Calculations on Mg$_{3}$Nb$_{2}$O$_{8}$ (space group Cmce) with r2SCAN yield a hole mass (along b) of 3.0 m_e, a hole mass (along a) of 7.1 m_e and a hole mass (along c) of 9.9 m_e.